First-principles data

- Sr5Ga2Bi [Fmmm, orthorhombic], zinc dopant on a gallium site, 1 in every 8 substituted: r2SCAN (remark: doubtful: it includes the strain energy of another functional's geometry) substitution energy 0.7 eV
- beta-Ti3Au [Pm-3n, cubic], lead dopant on a gold site, 1 in every 8 substituted: MACE-MPA-0 (machine-learned potential) substitution energy 1.2 eV
- FrCdCl3 [P63/mmc, hexagonal], sulfur dopant on a chlorine site, 1 in every 18 substituted: PBEsol substitution energy 2.9 eV
- GaAlP2 [C2/m, monoclinic], germanium dopant on a phosphorus site (next to 2 Al, 1 Ga and 1 P), 1 in every 16 substituted: HSE06 (remark: doubtful: it includes the strain energy of another functional's geometry) substitution energy 1.9 eV
- LiAgAl2Se4 [I-42m, tetragonal], mercury dopant on a silver site, 1 in every 5 substituted: r2SCAN+rVV10 (remark: doubtful: a missing or small moment may come from starting with too little spin, or none) substitution energy 1.5 eV
- TiAu9 [C2/m, monoclinic], cadmium dopant on a gold site (site 2 of 5), 1 in every 27 substituted: MACE-MPA-0 (machine-learned potential) substitution energy -0.4 eV
- ThSi2-type YSi2, calcium dopant on an yttrium site, 1 in every 10 substituted: HSE06 (remark: doubtful: it includes the strain energy of another functional's geometry) substitution energy 0.9 eV
- VRh [P4/mmm], Ag substituting for V, 1 in 16: PBEsol substitution energy 1.4 eV
- Sn3PO4F3 [R3], Si substituting for P, 1 in 4: MACE-MPA-0 (machine-learned potential) substitution energy -0.1 eV
- Na2PtTe2 [Cmc21, orthorhombic], arsenic dopant on a tellurium site (5-fold site), 1 in every 12 substituted: r2SCAN+rVV10 (remark: doubtful: it includes the strain energy of another functional's geometry) substitution energy 1.1 eV
- VW2CN2 [P-6m2], Zr substituting for W, 1 in 8: AM05 (remark: doubtful: it includes the strain energy of another functional's geometry) substitution energy -1.2 eV
- RhCu2In [P4/mmm, tetragonal], mercury dopant on an indium site, 1 in every 8 substituted: PBEsol substitution energy 0.7 eV
- HfTa2Ge2 [P4/mbm, tetragonal], antimony dopant on a germanium site, 1 in every 12 substituted: HSE06 (remark: doubtful: it includes the strain energy of another functional's geometry) substitution energy 1.8 eV
- Ca2MnPd3As4 [P-4m2, tetragonal], zirconium dopant on a calcium site, 1 in every 8 substituted: r2SCAN+rVV10 (remark: doubtful: it includes the strain energy of another functional's geometry) substitution energy 1.2 eV
- ScTiCu4GaAl [P4/mmm, tetragonal], nickel dopant on a copper site, 1 in every 16 substituted: r2SCAN substitution energy -0.5 eV
- YPdAs [P31m, trigonal], aluminum dopant on an arsenic site (next to 3 Pd and 6 Y), 1 in every 9 substituted: HSE06 (remark: doubtful: it includes the strain energy of another functional's geometry) substitution energy 2.7 eV